First-principles data

formula  space group  case  measured  theory  calculated minimum vertical band gap [eV]
rhombohedral InGaO₃  R3c  -  InGaO3 (β-Ga2O3 type, C2/m): band gap = 3.3 eV (approximate)  r2SCAN+rVV10  2.420
tetragonal ZrSi₅N₈  I4̄  on the lattice of GeSi5N8  -  PBE0@PBE  5.744
trigonal YGaInN₃  P3m1  -  -  GW (G0W0 from PBE)  1.970
calcite-type GaBO₃  -  -  -  DFT-HSE06  6.226
B1 NaF  -  -  band gap = 11.5 eV (approximate value)  GW (G0W0 from PBE)  10.28
trigonal K₂Sn₂PSb  P3m1  -  -  PW91  0.230
zinc-blende SiGe  -  -  -  PBE+SOC  1.286
α-quartz GeO₂  -  at 1.5 GPa  GeO2 (hexagonal, quartz type, P3121) at ambient pressure: band gap = 6.6 eV  HSE06@PBE  5.382
rhombohedral BaPb₂C₂O₆F₂  R3̄m  -0.75% biaxial strain in the (10-10) plane  -  HSE06@PBE  5.306
marcasite-type FeSe₂  -  -  -  B3LYP  2.478
SnGeSSe  -  two-dimensional (2D) nanosheet, +2% uniaxial strain along a shortest lattice vector  -  DFT-PBE  1.054
cubic GeSnO₃  Pm3̄m  -  -  HSE06@PBE  3.705